Computed values

HfO2/SiO2 gate stack on Si0.75Ge0.25(001) biaxially strained to Si, model's 8 Si atoms bonded to two Ge and two Si in the Si0.75Ge0.25 in a stack
functional: PBEsol on HSE06 geometries
remark: atoms' shifts narrowly missed their lab check; one small model of the interface; the alloy is an ordered stand-in; the frozen core made Si's shifts 12% too large in test molecules
site-averaged Si 2p XPS binding energy shift from the mean peak position inside the Si0.75Ge0.25 (initial-state approximation): 0.00 eV
lowest initial-state shift ΔEB of the Si 2p level relative to its mean in the interior of the Si0.75Ge0.25: -0.15 eV
max. initial-state Si 2p CLS (vs. Si0.75Ge0.25-interior average): 0.11 eV

SiO2 on Si(001) under 1.5% biaxial compression, model's 2 Si atoms bonded to three O and one Si in the Si in a stack
functional: PBEsol on HSE06 geometries
remark: atoms' shifts narrowly missed their lab check; one small model of the interface; the frozen core made Si's shifts 12% too large in test molecules
average Si 2p binding-energy shift in the initial-state approximation, referenced to the mean of the interior Si atoms: 1.29 eV
minimum Si 2p binding energy shift without final-state screening, measured from the average line inside the silicon: 0.90 eV
initial-state Si 2p binding energy shift (maximum value, zero at the mean line inside the Si): 1.68 eV